{"compound": "Ti2MnCo", "space_group": "P4/mmm", "system": "(110) surface, 4.2 Å film", "method": "PBE", "mean distance to the nearest neighbour [Å]": 2.415, "distance between the film's outermost nuclei [Å]": 2.261, "shortest distance between two atoms [Å]": 2.407}
{"compound": "GeSiO4", "space_group": "P2_1/c", "system": "neutral Si vacancy defect, cell size N_atoms = 36", "method": "AM05", "remark": "doubtful: the moment doesn't fit the electron count, so bands are partly filled on this k-mesh", "net spin moment of the cell [μB]": 3.433, "largest spin moment on one atom [μB]": 0.387}
{"compound": "rhombohedral BaTiO3", "space_group": "R3m", "system": "Sn substituting for Ti, 1 in 7", "method": "RPBE", "remark": "doubtful: it includes the strain energy of another functional's geometry", "substitution energy [eV]": 5.35}
{"compound": "BeMgO2 (11-20)", "space_group": "P3m1", "system": "d_slab = 4.5 Å", "method": "HSE06@PBE", "calculated band gap [eV]": 4.92}
{"compound": "Ga2La", "space_group": "P6/mmm", "method": "PBE", "density of states within about 0.2 eV of the Fermi level [states/eV per atom]": 0.548, "mean Fermi velocity [10⁵ m/s]": 4.774}
{"compound": "α-quartz GeO2 (0001)", "space_group": "P3_221", "system": "d_slab = 9.5 Å", "method": "HSE06@PBE", "ionization potential [eV]": 9.60}
{"compound": "zinc-blende SiGe (110)", "system": "H-capped slab of thickness 3.9 Å", "method": "PBE", "surface energy relative to the bulk and H2 molecules [J/m²]": 0.217}
{"compound": "Li3Mn2La", "space_group": "P6/mmm", "system": "Y substituting for La, sublattice concentration 1/6", "method": "vdW-DF-C09", "remark": "doubtful: it includes the strain energy of another functional's geometry", "substitution energy [eV]": 0.01}